DFT results

When an In atom (bonded to 6 O; 3.88 Å from the defect) at an O vacancy (charge +2; the missing O was bonded to 2 In, 1 Ga and 1 Zn; nearest metals In at 2.1 Å, In at 2.3 Å, Ga at 2.4 Å, Zn at 2.9 Å and Ga at 3.3 Å) in amorphous 3:1:2 indium-gallium-zinc oxide is calculated with DFT (r2SCAN) (remark: such values missed their lab check, which had only other elements; a learned potential made the glass; includes a lasting rearrangement of the glass), the C_Q(¹¹⁵In) is 225 MHz and the η$_{Q}$ is 0.47. When diethyl disulfide adsorbed on clean Cu(111) (A = 0.88 nm² per cell) is calculated with transition-state theory on optB88-vdW//r2SCAN+rVV10 (remark: not checked against measurements; crowded by its periodic images), the Arrhenius E$_{a}$ for molecular desorption at 250 °C is 1.10 eV, the log10(k$_{des}$/s⁻¹) for molecular desorption at 150 °C is 3.9, the log10(k$_{des}$/s⁻¹) for molecular desorption at 250 °C is 6.5, the log10(k$_{des}$/s⁻¹) for molecular desorption at 350 °C is 8.2 and the log10(k$_{des}$/s⁻¹) for molecular desorption at 450 °C is 9.4. When the etch step (*O)2SiF2 + CF4(g) → (*O)SiF3 + *OCF3 (CF4 breaking the Si-O back bond; once the site has reacted with 1 HF) on (101)-oriented SiO$_{2}$ in the alpha-cristobalite phase with 4.9 surface F atoms per nm² (simulation cell of 1.63 nm²) is calculated with r2SCAN+rVV10, the Si-F distance at the transition state (a bond that the reaction forms) is 1.69 Å, the O-C distance at the transition state (a bond that the reaction forms) is 2.39 Å, the scissile F–C bond length in the transition structure is 2.31 Å and the scissile Si–O bond length in the transition structure is 1.75 Å. We ran transition-state theory on rev-vdW-DF2//r2SCAN+rVV10 on the reaction Si-H* + AlMe3 → Si-AlMe2* + CH4 (ligand exchange on a hydrogen-ended surface) on Si$_{0.5}$Ge$_{0.5}$ (100) (2x1, H termination, 1 H/dimer atom) (A = 1.22 nm² per surface cell) (remark: not checked against measurements; one random arrangement of the alloy) and found that its log₁₀ of the first-order rate constant for reaction from the adsorbed state, in s⁻¹, at 300 °C is 4.8 and its log₁₀ of the first-order rate constant for reaction from the adsorbed state, in s⁻¹, at 400 °C is 5.9. We ran LAK on r2SCAN geometries on a Zn atom (bonded to 4 O; 3.91 Å from the defect) at an O vacancy (charge 0; the missing O was bonded to 3 In; nearest metals In at 1.5 Å, In at 1.9 Å, In at 2.6 Å, In at 3.0 Å and In at 3.5 Å) in amorphous 10:1:1 indium-gallium-zinc oxide (remark: such values missed their lab check; a learned potential made the glass) and found that its ⁶⁷Zn quadrupole coupling constant (C_Q) is 19.8 MHz. When the reaction H2O(g) → OH* + H* (dissociative adsorption) at two neighbouring atoms of a step's edge (bare Si and bare Si) on otherwise H-passivated Si(001)-2×1 surface with non-rebonded SB steps (A = 4.73 nm² per surface cell) is calculated with HSE06-D3(BJ)//r2SCAN+rVV10 (remark: not checked against measurements), the adsorption energy before reaction, E(adsorbed) − E(separated) is -0.89 eV and the reaction energy relative to the separated reactants is -2.79 eV. When the O atom (of those within 4 Å) whose 1s level changes most at an O vacancy holding one H (charge +1) in amorphous In-Zn-O with In:Zn = 2:1 is calculated with LAK on r2SCAN geometries (remark: such values missed their lab check; a learned potential made the glass; some sites include a lasting rearrangement of the glass), the average absolute ¹⁷O quadrupole coupling constant C_Q for 6 sites is 2.93 MHz, the smallest absolute ¹⁷O quadrupole coupling constant C_Q among 6 sites is 1.43 MHz, the ¹⁷O C_Q magnitude (max of 6 sites) is 4.92 MHz and the 1σ spread in the magnitude of C_Q(¹⁷O) across 6 sites is 1.35 MHz. We ran DFT (r2SCAN) on an extra Be atom in amorphous InGaZnO4 (charge +2, mean over cells) (remark: not checked against measurements; a learned potential made the glass; a lower path may be missing) and found that its diffusion barrier for 10 Å of travel starting at the global-minimum site is 2.53 eV. We ran DFT-PBEsol on the Σ3 (111)[1$\bar{1}$0] symmetric tilt CSL boundary in CsCl-type NiAl with Ni substituted by S (areal solute density 1/0.57 nm⁻²) (remark: not checked against measurements) and found that its Rice-Wang change in work of separation per solute atom, solute at its most stable site on either fracture surface (negative if embrittling) is -3.06 eV. When gaseous MoCl5(NHMe) (name: pentachloro(methylamido)molybdenum) is calculated with binary-encounter-Bethe (BEB) theory on Hartree-Fock orbitals with an ωB97M-V threshold (remark: not checked against measurements; Hartree-Fock's electronic state may differ from DFT's), the 12 eV total electron ionisation (EI) cross-section is 0.297 Å², the 15 eV total electron ionisation (EI) cross-section is 2.59 Å², the 20 eV total electron ionisation (EI) cross-section is 8.09 Å², the 30 eV total electron ionisation (EI) cross-section is 15.8 Å², the 50 eV total electron ionisation (EI) cross-section is 22.3 Å² and the 70 eV total electron ionisation (EI) cross-section is 23.7 Å². We ran r2SCAN+rVV10 on a free-standing (101) film of 8 cation layers cut from polar orthorhombic (Pca21) ZrO2 (polar axis c, with 5 H2O taken up on each face per 37 Å² cell) (remark: not checked against measurements; it may have no barrier to the lower form; only metastable) and found that its average metal–oxygen bond distance for O bonded to 3 cations at the negatively poled surface is 2.11 Å, its average net Bader charge of O with 3 cation neighbors at the P− surface is -1.32 e, its mean bond distance of OH with 1 neighboring cation at the surface with negative polarization charge is 2.13 Å, its average QTAIM charge of OH with 1 cation neighbor at the surface with negative polarization charge is -0.69 e, its mean metal–OH distance for OH bonded to 2 metal atoms at the negative polar face is 2.15 Å and its Bader charge averaged over OH species bonded to 2 cations at the surface with negative bound charge is -0.69 e. When an H atom (neighbours Ga at 1.59 Å (which has 3 O); nearest O at 2.50 and 2.60 Å) at an O vacancy holding one H (charge 0; as H on metal; the missing O was bonded to 1 In, 1 Ga and 2 Zn; nearest metals In at 1.7 Å, In at 2.2 Å, In at 2.3 Å, Zn at 2.9 Å and Ga at 3.4 Å) in amorphous 4:2:3 indium-gallium-zinc oxide is calculated with DFT (r2SCAN) (remark: a learned potential made the glass; this form is never the stable one in HSE06), the s-orbital spin population in the atom's PAW sphere is 0.002 electrons. We ran DFT (r2SCAN) on a C vacancy near the interface of SiO2 on 4H-SiC(11-20) (2.2 Å into the 4H-SiC from interface 2, at a site bonded to 4 Si, Fermi level at the VBM of 4H-SiC, against graphite) (remark: one site in one model; not checked against measurements) and found that its E$_{f}$ (q = -2) is 7.48 eV. When thermal ALD of Ir on Ir(111) from IrCl3, then CH3CH2I, then H2 (doses: 10 Pa for 2 s then 100 Pa for 10 s then 100 Pa for 10 s, with 5 s purges) is calculated with a mean-field microkinetic model on r2SCAN+rVV10//rev-vdW-DF2 (worse than guessing on published processes) (remark: this model missed its lab check; self-limited growth; not yet steady), the net Ir deposition per ALD cycle at 100 °C is 0.24 atoms/nm². When an O atom (neighbours Zn at 2.03 Å (which has 4 O), In at 2.09 Å (5 O), In at 2.12 Å (5 O), In at 2.34 Å (6 O); 2.43 Å from the defect) at an O vacancy (charge +2; the missing O was bonded to 2 In and 2 Zn; nearest metals In at 2.4 Å, Zn at 2.7 Å, In at 2.8 Å, Zn at 3.2 Å and In at 3.6 Å) in amorphous 2:1:2 indium-gallium-zinc oxide is calculated with HSE06 on r2SCAN geometries (remark: such values missed their lab check; a learned potential made the glass; includes a lasting rearrangement of the glass), the ¹⁷O QCC (C_Q) is 2.81 MHz and the η$_{Q}$ is 0.73. When an In atom (with a share of the trapped electrons; neighbours O at 2.17, 2.21, 2.25 and 2.27 Å; nearest metal Ga at 2.74 Å; 1.7 Å from the defect) at an O vacancy (charge 0; the missing O was bonded to 1 In, 1 Ga and 2 Zn; nearest metals In at 1.7 Å, Ga at 1.7 Å, Zn at 2.4 Å, Zn at 2.8 Å and In at 3.6 Å) in non-crystalline InGaZnO$_{4}$ is calculated with LAK ΔSCF on r2SCAN geometries (remark: not checked against measurements; a learned potential made the glass), the In 3d binding energy relative to the average for indium in the defect-free film is -0.09 eV. We ran r2SCAN+rVV10 on the added Ru atom (originally bonded to 3 Ru) carrying 2 Cl and 2 PMe3 on Ru(0001) with an adatom (1.57 nm² cell) (remark: a state may be metastable; its electronic state is in doubt) and found that its Bader net atomic charge (NAC) of Ru is 0.28 e, its net Bader charge of all ligands is -0.57 e, its displacement of the Ru atom away from the surface is 0.49 Å, its smallest bond length linking the ruthenium atom to the surface is 2.68 Å and its N$_{b}$(Ru–surface), remaining is 3. When the $\mathrm{Ba_{Hf}}$ defect in m-hafnium oxide is calculated with DD-RSH-CAM (remark: a charge may not be stable), the transition level ε(4+/3+) measured from the VBM is 0.07 eV, the transition level ε(4+/3+) measured down from the CBM is 6.71 eV, the transition level ε(+/0) measured from the VBM is 1.80 eV, the transition level ε(+/0) measured down from the CBM is 4.99 eV, the transition level ε(0/−) measured from the VBM is 1.88 eV and the transition level ε(0/−) measured down from the CBM is 4.91 eV. When α-PbO2-type TiO2 with 1 La for Ti and 1 F for O in 16 formula units (lowest arrangement found, stress-free) is calculated with HSE06 on r2SCAN+rVV10 geometries (remark: the same calculation in r2SCAN+rVV10 missed its lab check; the rutile cell is partly reconstructed; the rutile cell can't hold a distortion that may lower it; the α-PbO2-type cell is partly reconstructed; these methods wrongly put other TiO2 phases below rutile; the α-PbO2-type cell's phonons weren't tested), the relative energy (rutile = 0) is -34.7 meV per formula unit. When the $\mathrm{B_{i}}$ defect in W (tungsten) (most stable configuration on the diffusion path) is calculated with RPBE (remark: the same calculation in PBEsol missed its lab check), the Ω$_{rel}$ is 9.9 Å³. We ran transition-state theory on optB88-vdW//r2SCAN+rVV10 on the reaction O-H* + Hf(OtBu)4 → O-Hf(OtBu)3* + tBuOH (Hf(OtBu)4 = tetrakis(tert-butoxo)hafnium) on a-Al$_{2}$O$_{3}$ with an OH site density of 7.2 sites/nm² (cell footprint 2.22 nm², gas pressure set to 10 Pa) (remark: r2SCAN+rVV10 missed its lab check on sticking probabilities; an approximate top, which may be no true saddle; includes a surface proton's move; one patch of a glass that a learned potential made; other bonds change too; the slab has a lower form) and found that its Arrhenius E$_{a}$ of the reaction from the adsorbed state at 250 °C is 0.21 eV and its log10(k/s⁻¹) from the adsorbed state at 250 °C is 10.3. When oxygen vacancy in amorphous indium–zinc oxide (In:Zn atomic ratio 1:3) is calculated with DD-PBE0 + transition-state theory with r2SCAN prefactors (remark: a learned potential made the glass; not checked against measurements), the std. dev. over samples of the defect's diffusion activation energy, q = +2, 100–400 °C is 0.27 eV. When the reaction NH3* + Br* → NH2* + HBr* on Mo(110) precovered with 6.2 Br per nm² (1.12 nm² cell) is calculated with r2SCAN+rVV10//rev-vdW-DF2 (remark: the same calculation in rev-vdW-DF2 missed its lab check on clean surfaces' barriers; the barrier may be too high, as the path starts above the reactants' lowest state), the E$_{a}$ relative to separately adsorbed reactants is 2.33 eV and the reverse E$_{a}$ relative to isolated adsorbed products is 0.57 eV. When LiNbO$_{3}$ (lithium niobate) [R3c, rhombohedral] (LiNbO$_{3}$-type, uniaxial compression along [2$\bar{1}$$\bar{1}$0], other stress components relaxed) is calculated with DFT-PBEsol, the compressive load per unit instantaneous area at 0.8% axial shortening is 1.33 GPa, the compressive load per unit instantaneous area at 2% axial shortening is 3.44 GPa, the compressive load per unit instantaneous area at 4% axial shortening is 6.96 GPa, the compressive load per unit instantaneous area at 6% axial shortening is 10.4 GPa, the compressive load per unit instantaneous area at 8% axial shortening is 13.7 GPa and the compressive load per unit instantaneous area at 10% axial shortening is 16.5 GPa. We ran transition-state theory on optB88-vdW//r2SCAN+rVV10 (no better than guessing on published processes) on the initial uptake of bis(ethylcyclopentadienyl)ruthenium after the inhibitor trimethoxy(propyl)silane (100 Pa; a layer with a one-molecule gap in each cell wherever it stays) on W(110) (bare) versus SiOCH, represented by methylated amorphous SiO$_{2}$ with 2.8 Si–CH$_{3}$ and 1.4 OH per nm² (precursor gas at 10 Pa) (remark: r2SCAN+rVV10 missed its lab check on sticking probabilities; first steps on ideal surfaces, not a film's selectivity; one patch of a glass that a learned potential made; the limits are for a further step that takes 1 s or no time; the slab may have a lower form; this approach missed its lab check on selectivity) and found that its lower bound on log10 of the ratio of uptake rates, W(110) to SiOCH, at 150 °C is 14.4 and its orders of magnitude by which uptake on W(110) is faster than on SiOCH at 150 °C, upper limit is 18.1. We ran DFT (r2SCAN) on chlorine substituted for silicon at the (110) twin boundary in MnP-structured NiSi (substitutional at a Si site 1.9 Å from the GB plane, one solute per 0.68 nm²) (remark: not checked against measurements) and found that its segregation energy E$_{seg}$ (zero: solute substituting in bulk NiSi, negative: bound) is -0.22 eV. When gaseous Ru(OMe) (name: methoxoruthenium) is calculated with ωB97X-D3(BJ), the interatomic distance d(Ru-O) is 1.888 Å. When gadolinium-doped Hf$_{0.5}$Zr$_{0.5}$O$_{2}$ in the polar Pca2_1 phase, Gd on 6.25% of cation sites with compensating V_O on 1.56% of O sites (ε = +1% (biaxial), (111) film, Hf$_{15}$Zr$_{15}$Gd$_{2}$O$_{63}$ SQS supercell, uniform P reversal, spacer and polar layers trading places) is calculated with r2SCAN+rVV10 (remark: this method missed its lab check; real films switch at far lower fields), the intrinsic coercive field from the maximum slope of the switching path, forward is 9.8 MV/cm and the ideal coercive field from the steepest point of the switching energy profile, backward is 6.7 MV/cm. When gaseous YCp2(OH) is calculated with PBE0-D3(BJ), the dipole moment is 0.28 D, the energy of the highest occupied molecular orbital is -6.27 eV, the calculated HOMO-LUMO energy gap is 5.08 eV, the ZPE is 471.3 kJ mol⁻¹, the S°_298 is 471 J/(mol K) and the calculated harmonic wavenumber of the strongest IR absorption band is 793 cm^-1. When the second transition state in the aqueous cleavage of the Si-N bond of Si(OH)3-NH2 (a cluster model of silicon nitride) by H3PO4 (4 further explicit waters, etchant at 1 mol/L, associative path; at this point: Si-N breaks) is calculated with ωB97M-V/SMD//B3LYP-D4, the Wiberg bond order (WBO) of the silicon–nitrogen bond to the leaving group is 0.15, the IAO atomic charge at the Si centre is 1.92 e and the IAO atomic charge on the departing N atom is -0.84 e. We ran PBEsol on rescaled r2SCAN geometries on the $\mathrm{B_{i}}$ defect in Ni$_{3}$Si (trinickel silicide) [Pm$\bar{3}$m, cubic] (p(B$_{2}$H$_{6}$) = p(H$_{2}$) = 1 bar, assuming no compound formation) (remark: not checked against measurements) and found that its base-10 logarithm of the solid solubility of boron at 100 °C in atoms per matrix atom is -4.9. When a regular Hf-O bond near the interface of amorphous HfO2 on amorphous In3GaZn2O8 (0.8 Å into the amorphous HfO2 from interface 1, total charge 0, reaction: Hf-O + H2 → Hf-H + H-O) is calculated with DFT (r2SCAN) (remark: one path at one site in one model; not checked against measurements), the energy of the initial state with respect to the neutral site plus free H$_{2}$ is 1.00 eV, the ΔE$_{TS}$ vs. neutral site + H$_{2}$(g) is 1.54 eV and the formation energy of the final state from the neutral site and gas-phase H$_{2}$ is 1.10 eV.